1. dimerized Si(100)-(2×1) slab with one Si–NH2 and one Si–H bond per dimer (all Si–NH2 on the same side of the row), band of the Si-N stretch of NH2 bonded to Si (mixed with the motion of the slab's own bonds; 2 modes per cell) at the reacting site before the step N-H* + HfCl4 → N-HfCl3* + HCl, cell area 1.2 nm²: r2SCAN+rVV10 mean bond length ⟨r⟩ of the stretching bonds 1.743 Å, longitudinal interatomic force constant (Cartesian IFC) of the bond 19.9 eV/Å², portion of the band attributable to the stated motion 74 %
2. OH-terminated amorphous SiO2 (4.1 OH nm⁻²), band of the Si-H stretch of SiH3 bonded to O (the higher in wavenumber of 2 such; one mode per cell) at the reacting site before the step O-H* + O-SiH3* → (O)2SiH2* + H2 (earlier: SiH3(NiPr2) binds at O-H and loses NiPr2 as HNiPr2), cell area 1.5 nm²: DFT (PBEsol) (remark: one small patch, and a learned potential made the glass) mean bond length ⟨r⟩ of the stretching bonds 1.493 Å
3. β-Si3N4(0001) covered with NH2 (6.0 nm⁻²) and NH (6.0 nm⁻²), band of the C-H stretch of CH bonded to two C and Hf (8 modes per cell) at the reacting site after the step N-H* + Hf(MeCp)2Me(OMe) → N-Hf(MeCp)2(OMe)* + CH4, cell area 1.5 nm²: DFT (PBEsol) (remark: the product may have lower forms) mean bond length ⟨r⟩ of the stretching bonds 1.091 Å
4. hydroxylated α-Al2O3(0001), with 15.3 bridging OH per nm², band of the Al-O stretch of OH bonded to two Al (mixed with the motion of the slab's own bonds; one mode per cell) at the reacting site before the step O-HfCl3* + H2O → O-HfCl2(OH)* + HCl (earlier: HfCl4 binds at O-H and loses Cl as HCl), 1.4 nm² cell: DFT (PBEsol) mean bond length ⟨r⟩ of the stretching bonds 1.812 Å
5. ZrO2(-111) (monoclinic, hydroxylated, 4.5 bridging OH/nm²), band of the O-H stretch of OH bonded to two Zr (the lower in wavenumber of 2 such; one mode per cell) at the reacting site after the step O-H* + HfCl4 → O-HfCl3* + HCl, cell area 1.3 nm²: DFT (PBEsol) (remark: the product may have lower forms) mean bond length ⟨r⟩ of the stretching bonds 0.979 Å